Calculated properties

rhombohedral AuRh3Ca2 in R-3m / DFT (r2SCAN) / K0 122 GPa
orthorhombic Sn3Ag2Sr3 in Cmcm / DFT (r2SCAN) / absorption cross section per unit volume of a small sphere in water from 400 to 700 nm 17 μm²/μm³ / absorption cross section per unit volume of a small sphere in water from 700 to 1350 nm 6.2 μm²/μm³
tetragonal RuNi3La2Sb4 in P-4m2 / DFT (r2SCAN) / mean net atomic charge of La from Bader analysis 1.54 e / mean net atomic charge of Ni from Bader analysis -0.39 e / mean net atomic charge of Ru from Bader analysis -0.69 e / mean net atomic charge of Sb from Bader analysis -0.31 e
monoclinic Bi2Ni2ScY in Pm / DFT (r2SCAN) / Y 4d orbital occupancy per atom 2.3 / occupied Y 4d band center relative to the valence band maximum -2.66 eV / Sc 3d orbital occupancy per atom 1.9 / occupied Sc 3d band center relative to the valence band maximum -2.16 eV / Ni 3d orbital occupancy per atom 9.0 / occupied Ni 3d band center relative to the valence band maximum -1.96 eV
Ca5YMg6 in Immm / DFT (r2SCAN) (remark: metallic, and in good metals electrons carry most of the heat) / ratio of bulk to shear moduli (K/G) 1.63 / longitudinal elastic wave velocity (vl) 5.19 km/s / sound velocity vT (shear mode) 3.02 km/s / mean sound velocity vm 3.35 km/s / Debye temperature 318 K / κ_min 0.64 W/m·K
La2Pt3AgGe4 in P-4m2 / DFT (r2SCAN) / Fermi-level DOS projected onto La 5d orbitals (per eV per La atom) 0.60 / Fermi-level DOS projected onto La 4f orbitals (per eV per La atom) 0.11 / Fermi-level DOS projected onto Pt 5d orbitals (per eV per Pt atom) 0.30 / Fermi-level DOS projected onto Ag 4d orbitals (per eV per Ag atom) 0.088 / Fermi-level DOS projected onto Ge 4s orbitals (per eV per Ge atom) 0.074 / Fermi-level DOS projected onto Ge 4p orbitals (per eV per Ge atom) 0.37
tetragonal PdNi6Ti in P4/mmm / DFT (r2SCAN) / Drude plasma frequency 4.08 eV / root-mean-square Fermi velocity 2.57 ×10⁵ m/s / interconnect figure of merit ρλ 9.60 ×10⁻¹⁶ Ω m² / minimum plasma energy ħω_p 3.95 eV / Drude plasma energy (maximum over directions) 4.14 eV / ρ × λ (best axis) 9.58 ×10⁻¹⁶ Ω m²
tetragonal NiMnCaP2 in I-4m2 / DFT (r2SCAN) / mean net atomic charge of Ca from Bader analysis 1.39 e / mean net atomic charge of Mn from Bader analysis 0.70 e / mean net atomic charge of Ni from Bader analysis -0.05 e / mean net atomic charge of P from Bader analysis -1.02 e
FeB4O7 in P21/m / r2SCAN+U / ratio of bulk to shear moduli (K/G) 1.89 / longitudinal elastic wave velocity (vl) 10.2 km/s / sound velocity vT (shear mode) 5.66 km/s / mean sound velocity vm 6.30 km/s / Debye temperature 950 K / κ_min 3.1 W/m·K
monoclinic barium platinate in C2/m / DFT (r2SCAN) / volume per atom 14.6 Å3/atom
orthorhombic SnBa2 in Pnma / DFT (r2SCAN) / hole effective mass along [010] 0.15 m_0 / m*h,∥c 0.94 m_0 / hole mass along the a-axis 1.2 m_0
CdH10C8O12 in P-1 / r2SCAN+rVV10 / mean net atomic charge of Cd from Bader analysis 1.47 e / mean net atomic charge of H from Bader analysis 0.65 e / mean net atomic charge of C from Bader analysis 0.88 e / mean net atomic charge of O from Bader analysis -1.25 e